1. single Sn adatom on the Zr(0001) surface: transition-state theory on PBEsol (remark: the same calculation in r2SCAN+rVV10 missed its lab check on barriers; only a scale, as the barrier is under 3 kT) per-path rate constant for hopping in the lowest-barrier direction at 25 °C 2e+11 s⁻¹, per-path rate constant for hopping in the lowest-barrier direction at 100 °C 3e+11 s⁻¹, per-path rate constant for hopping in the lowest-barrier direction at 250 °C 4.8e+11 s⁻¹, per-path rate constant for hopping in the lowest-barrier direction at 400 °C 6.3e+11 s⁻¹
2. amorphous In-Zn-O with In:Zn = 1:3, O atom (neighbours Zn at 1.94 Å (which has 4 O), Zn at 1.96 Å (4 O), In at 2.10 Å (5 O), Zn at 2.15 Å (4 O)), non-defective cell, melt-quench realization 6, spectrum broadened by 1 eV, photon energies calibrated using the experimental ZnO peak: LAK with a full core hole on r²SCAN geometries (remark: not checked against measurements; a learned potential made the glass) O K-edge XAS peak cross-section (1st of 4 peaks) 1.04 Mb, O K-edge XANES peak height (absolute cross section, 2nd of 4 peaks) 0.89 Mb, O K-edge NEXAFS cross section at the 3rd of 4 maxima 0.48 Mb, O K-edge NEXAFS peak height (absolute cross section, 4th of 4 peaks) 0.37 Mb
3. a-InGaZnO4 (cooling rate 270 K/ps), O atom (bonded to 2 Ga and 1 Zn; 3.62 Å from the defect) at an O vacancy with one H 3.5 Å away (charge -1; as H on metal; the missing O was bonded to 1 In and 3 Zn; the metals nearest to the vacant site are In at 1.6 Å, In at 1.8 Å, Zn at 2.0 Å, Zn at 3.6 Å and In at 3.9 Å): LAK on r²SCAN geometries (remark: such values missed their lab check; a learned potential made the glass; metals trap two of the electrons, and in HSE06 such forms are almost never as stable as charge +1; includes a lasting rearrangement of the glass) ¹⁷O quadrupolar coupling constant C_Q 3.56 MHz
4. gas-phase abstraction TiCpCl3 + SiCl3 → TiCpCl2 + SiCl4: transition-state theory with Eckart tunneling on PW6B95-D3(BJ)//ωB97X-D3(BJ) (remark: not checked against measurements; overstated, as the saddle lies below the reactants) log10 of the bimolecular rate constant in cm³/(molecule·s) at 100 °C (high-pressure limit) -13.3, log10 of the bimolecular rate constant in cm³/(molecule·s) at 200 °C (high-pressure limit) -14.0, log10 of the bimolecular rate constant in cm³/(molecule·s) at 300 °C (high-pressure limit) -14.5, log10 of the bimolecular rate constant in cm³/(molecule·s) at 400 °C (high-pressure limit) -14.8
5. C-type yttrium oxide, Sb_Y, 6-fold O-coordinated Y site, mean distance 2.28 Å, total magnetic moment 0 μB for q = 0 and 1 μB for q = -1, metastable configuration for q = 0: r2SCAN (remark: one charge is never the lowest (negative U); one vibration describes it poorly; such values missed their lab check) Huang–Rhys factor on the q = 0 potential energy surface, starting from the q = -1 structure 68, energy of the effective phonon mode at charge 0, 1D configuration coordinate for the 0/-1 transition 23 meV, energy of the effective phonon mode at charge -1, 1D configuration coordinate for the 0/-1 transition 20 meV
6. Sc–O bond cleavage in ScCl2(H2O)-OSc(OH)2(H2O) (a cluster model of Sc2O3) by F⁻ in aqueous solution, with 3 extra explicit water molecules and 1 M etchant, route where the new group first attaches to the metal: r²SCAN-D4/SMD//B3LYP-D4 (remark: this method missed its lab check; includes the metal's uptake of water; the metal may hold too few waters; forms with a further bridge, which can be much lower, were left out) G(reactant complex) − G(separated reactants) at 25 °C -86.7 kJ mol⁻¹, Gibbs free energy change at 25 °C from the separated reactants to transition state 1 (Sc-F bond-forming step) -51.7 kJ mol⁻¹, ΔG(separated reactants → intermediate) at 25 °C, with the bond still intact and a new ligand other than water on the metal -117.3 kJ mol⁻¹, ΔG(TS2, Sc–O cleavage + H transfer) vs. separated reactants at 25 °C -75.9 kJ mol⁻¹, relative free energy of the product complex (PC) at 25 °C, with the sum of the isolated reactants set to zero -92.9 kJ mol⁻¹
7. hydroxyl-covered monoclinic HfO2(-111) with OH densities of 2.3 nm⁻² (terminal) and 2.3 nm⁻² (bridging), N atom (in C4H12N2Zr; bonded to 2 C and Zr) of the adsorbed product of the step O-H* + O-Zr(NMe2)3* → (O)2Zr(NMe2)2* + HNMe2 (earlier: Zr(NMe2)4 binds at O-H and loses NMe2 as HNMe2), adsorption density 0.76 nm⁻²: PBEsol ΔSCF on r²SCAN+rVV10 geometries (remark: not checked against measurements; the product may have lower forms) change in N 1s binding energy from that of N bonded to 2 C and Zr in tetrakis(dimethylamino)zirconium vapour -0.25 eV
8. zincblende aluminum antimonide, Mn_i: HSE06 (remark: a lower state may be missing; this method missed its lab check) upper limit of the stable charge-state range 2 e
9. near-interface oxygen vacancy in the a-Al2O3/ZnO(11-20) stack, depth 5.3 Å in a-Al2O3 from interface 2, 3-fold Al-coordinated site, EF = EV(ZnO), O2 molecule as reference: HSE06 (remark: one site in one model; a nearby site is lower; a lower state of another sort isn't counted; not converged with the cell's size; a lower structure may be missing; not checked against measurements) ΔHf (q = +2) -0.97 eV
10. AlCl2I adsorbed on Al-terminated NiAl(100): optB88-vdW//rev-vdW-DF2 (remark: the same calculation in rev-vdW-DF2 missed its lab check on binding energies; some starts fell apart, so it may be short-lived) harmonic Gibbs free energy of adsorption at 10 Pa and 200 °C -1.64 eV, harmonic Gibbs free energy of adsorption at 10 Pa and 300 °C -1.38 eV, harmonic Gibbs free energy of adsorption at 10 Pa and 400 °C -1.12 eV
11. GaN(10-10), with one F on each top Ga and one H on each top N, etch step *GaF + *NH + HF(g) + HF(g) → *GaF-F + *NH-H + HF(g) (HF splitting its H-F bond over GaF and NH, with a second HF as the proton's relay), 0.99 nm² cell: HSE06-D3(BJ)//r²SCAN+rVV10 (remark: not checked against measurements; a better way to the gas may need less; a higher saddle may lie on the way; a lower path may exist; the saddle covers only a later part of the step) maximum energy increase from any state to any later state along the reaction path, counting desorption 2.63 eV
12. amorphous In-Zn-O with In:Zn = 1:5, O atom (bonded to 4 Zn; 2.58 Å from the defect) at an O vacancy holding two H (charge +2; as one H on metal and a hydroxyl; the missing O was bonded to 4 Zn; nearest metals Zn at 1.9 Å, Zn at 2.0 Å, Zn at 2.2 Å, Zn at 2.4 Å and Zn at 2.7 Å): r2SCAN (remark: such values missed their lab check; a learned potential made the glass) ¹⁷O quadrupolar coupling constant C_Q -2.95 MHz, quadrupole asymmetry parameter η 0.66
13. Ga adatom on free-standing monolayer 2H-MoS2: rev-vdW-DF2 (remark: depends on the cell's size; a carrier spreads over the cell; such values missed their lab check) charge-state transition level (+1/0) referenced to the VBM 1.33 eV, charge-state transition level (+1/0) under the CBM 0.40 eV, ε(+1/0) − E_vac -4.83 eV
14. clean RuAl(110) surface, ordered monolayer of the alkyne C14H26 (R-C≡CH → RCC* + ½ H2, R = dodecyl), surface density 5.32 molecules per nm², 2 in each cell: rev-vdW-DF2 (remark: not checked against measurements; r2SCAN+rVV10's magnetism here may be an artefact) reaction energy per molecule relative to the uncoated surface and gas-phase molecules (negative = favorable) -2.93 eV, energy change per unit area on reaction of the gas with the uncoated surface (negative if energy is released) -15.6 eV/nm², surface work function prior to functionalisation 4.94 eV
15. S/TaSi2(10-12) (Si-terminated surface), S coverage 1.0 atoms/nm², lowest-energy site: r²SCAN+rVV10 on rescaled rev-vdW-DF2 geometries (remark: the same calculation in rev-vdW-DF2 missed its lab check on pure metals) sulfur chemisorption energy (gas reference: H2S minus H2, exothermic negative) -2.21 eV
16. amorphous In-Ga-Zn oxide (In:Ga:Zn = 2:3:1), O atom (bonded to 3 In and 1 Ga; to 2 In and 1 Ga without the defect; 2.97 Å from the defect) at an O vacancy holding two H (charge 0; as two H on metals; the missing O was bonded to 2 In and 1 Ga; nearest metals Ga at 1.8 Å, In at 2.1 Å, In at 2.5 Å, Ga at 3.0 Å and Zn at 3.0 Å): r2SCAN (remark: such values missed their lab check; a learned potential made the glass) ¹⁷O quadrupolar coupling constant C_Q -2.08 MHz, quadrupole asymmetry parameter η 0.89